Compound; Space group; Case; Method; Remark; Result
As1 Nb1 Ni1(100) surface; Pnma; 9.4 Å film; PBEsol; -; electron work function 4.89 eV
Al1 Mn1 Ru1 Ti1(110) surface; F-43m; 8.4 Å film; WC; -; electron work function 4.39 eV
CdSnZn2Te4; I-4; In substituting for Cd, 1 in 4; PBEsol; doubtful; energy of substitution 0.69 eV
Nb2Cu; I4/mcm; (101) surface, 13.3 Å film; PBEsol; -; electron work function 4.24 eV
Mo1 S8 Ta1 W2; Cm; As-on-S substitution (site 1 of 8), 1 in 32; rVV10; doubtful: it relaxed to a cell whose proportions differ from the given one's by over 8%; energy of substitution 2.02 eV
Al2 B1 In1 P4; C2; Ga-on-B substitution, 1 in 6; PBEsol; -; energy of substitution -2.05 eV
Ag1 Ca1 Cu1 Si2; -; (100) thin film, about 8 Å thick, with Cd for the outermost Ag; r2SCAN; -; density of states within about 0.2 eV of the Fermi energy 0.323 states/eV per atom
ordered Ta0.2Nb0.8Mo(110) surface; P4/mmm; 6.8 Å film; PBEsol; -; density of states within about 0.2 eV of the Fermi energy 1.184 states/eV per atom